First-principles data

In4Ga2AlP7 (R3m), neutral Al-on-Ga antisite (site 1 of 2), 42-atom cell, from the pure elements
functional: r²SCAN+D3(BJ)-ATM
formation energy: -0.47 eV

Mg6CrMnO8 (P4/mmm), neutral magnesium vacancy defect (site 1 of 3), 32-site supercell, all Δμ = 0 relative to the elemental phases
functional: r²SCAN
remark: doubtful
formation energy: 1.61 eV

Zr3SnTe8 (P6_3mc), neutral interstitial zirconium, 24-site supercell, all Δμ = 0 relative to the elemental phases
functional: vdW-DF-cx
remark: doubtful: it includes the strain energy of another functional's geometry
formation energy: -2.67 eV

ordered Cs0.5K0.5InPb (P4mm), neutral interstitial cesium, 24-site supercell, all Δμ = 0 relative to the elemental phases
functional: r²SCAN+rVV10
remark: doubtful
formation energy: 0.67 eV

Zr2TiGe2 (P4/mbm), neutral titanium vacancy defect, 30-site supercell, all Δμ = 0 relative to the elemental phases
functional: WC
remark: doubtful: it includes the strain energy of another functional's geometry
formation energy: 2.63 eV

ordered InP0.5As0.375Sb0.125 (Cm), neutral indium vacancy defect (site 6 of 8), 32-site supercell, all Δμ = 0 relative to the elemental phases
functional: vdW-DF3-opt2
remark: doubtful: it includes the strain energy of another functional's geometry
formation energy: 2.97 eV

RhPt3Pd3 (R-3), neutral palladium vacancy defect, 28-site supercell, all Δμ = 0 relative to the elemental phases
functional: GGA-PBEsol
formation energy: 1.30 eV

Ca2Ni3CuGa4 (P-4m2), neutral Ni-on-Ga antisite (site 3 of 3), 30-atom cell, from the pure elements
functional: r²SCAN+rVV10
formation energy: 1.25 eV